DFT results

* B6 Ga1 O18 Sc1 Sr6 (space group R$\bar{3}$, No. 148), (11$\bar{2}$0) face, SrO termination above Sr: r²SCAN occupied surface-state energy referenced to the valence band top 0.42 eV, mean tensile surface stress (τ$_{11}$ + τ$_{22}$)/2 0.6 N/m
* magnesium cobalt iridium boride (Mg$_{2}$CoIr$_{5}$B$_{2}$) (space group P4/mbm, No. 127), (001) face, half a layer of Mg$_{2}$CoB$_{2}$ termination above 5 Ir: r²SCAN atom-projected moment m of the Co atoms closest to the surface 2.17 μ_B
* Zr$_{6}$Pt$_{7}$Al$_{16}$ intermetallic (space group Fm$\bar{3}$m, No. 225), (100) face, 4 Al termination above Zr: r²SCAN E$_{vac}$ − E$_{F}$ 4.34 eV
* rubidium lead oxide (Rb$_{2}$PbO$_{3}$) (space group Pnma, No. 62), point defect Al$_{\mathrm{Pb}}$, at the chemical potential limit most favorable to the defect: r²SCAN with HSE06 band edges energy of defect formation with the Fermi level at the gap centre 1.81 eV
* Ga3 O14 Sb1 Si2 Sr3 (space group P321, No. 150), point defect v$_{\mathrm{Ga}}$, at the chemical potential limit most favorable to the defect: r²SCAN with HSE06 band edges energy of defect formation with the Fermi level at the gap centre 4.84 eV
* yttrium aluminum garnet (Y$_{3}$Al$_{5}$O$_{12}$), point defect Cr$_{\mathrm{Al}}$, Wyck. 16a, frac. coords. 0 0 0: DD-RSH-CAM zero-phonon energy for electron capture at a centre of charge +1 6.18 eV, reorganization energy for electron capture by the q = +1 defect 1.13 eV, ⟨ħω⟩ (e⁻ capture, initial q = +1) 90 meV, lower limit on the Huang–Rhys factor for electron capture by a center of charge +1 12.7, classical ΔE$_{b}$ for nonradiative electron capture at charge +1 5.61 eV, PL peak position for radiative electron capture by the +1 charge state 5.05 eV
* barium indium oxide (Ba$_{2}$In$_{2}$O$_{5}$) (space group C2/c, No. 15), (001) face, half a layer of BaO$_{2}$ termination above In, from the bulk band edges: HSE06 ionization energy 5.78 eV
* CaSe2O5 (space group Pbca), La on Ca's site: r²SCAN with HSE06 band edges (remark: further charges may be stable) E(0/+) - E$_{VBM}$ 2.73 eV, E$_{CBM}$ - E(0/+) 2.17 eV